Task: estimate the LDA result for the point defect V_Se[0] in Mo2S2SeTe (P3m1) (supercell of 24 atoms).
Answer: M_tot per cell 0.004 μ_B and maximum local spin moment 0.001 μ_B

Q: What does GGA-PBE give for Br substituting for Se (next to 3 Zr) in HfZrSe4 (P-3m1) (under +1.5% of biaxial strain in the (0001) plane, 6.25% Br) (remark: doubtful)?
A: The M_tot per cell is 0.330 μ_B and the maximum local spin moment is 0.103 μ_B.

Q: What does GGA-PBE give for the point defect Ga_Mn in MnSe (manganese selenide) (R-3m) (1/14 substitution)?
A: The M_tot per cell is 4 μ_B and the maximum local spin moment is 4.167 μ_B.

Task: estimate the PBE+D3(BJ) result for the point defect Ta_Hf in 1T-hafnium diselenide (1/9 substitution) (remark: doubtful).
Answer: M_tot per cell 0.321 μ_B and maximum local spin moment 0.086 μ_B